Calculated properties

## tetragonal CoMnSr₂O₆ in P4/mmm, No. 123, biaxially strained by -1.5% in the (110) plane
PET-OMat-S (machine-learned potential) results
atomic volume: 11 Å³ per atom